DFT results

[RPBE//r2SCAN+rVV10] Si(100)-(2×1), with one Br on each dimer atom, etch step (*Si)2SiBr2 + H2O(g) → (*Si)SiBr2(OH) + *SiH (H2O breaking the Si-Si back bond; once the site has reacted with 1 Br2), 1.18 nm² cell (remark: not checked against measurements; includes the strain of a crowded layer; one ligand starts as a bridge to another atom; other bonds change too): energy change on forming the product from the separated reactants = -0.69 eV
[r2SCAN+rVV10 on rescaled r2SCAN geometries] tungsten carbide (WC) (P-6m2), point defect B_i, minimum-energy position, 3 C around B, α-B (rhombohedral) as the B source (remark: not checked against measurements): heat of solution without zero-point correction = 0.80 eV